Q: What does DFT-r2SCAN give for Y3InGa (space group Fmm2)?
A: The shortest In–Ga distance is 2.90 Å, the shortest Y–Ga distance is 2.91 Å, the In–In nearest-neighbor distance is 2.95 Å and the shortest Y–In distance is 3.06 Å.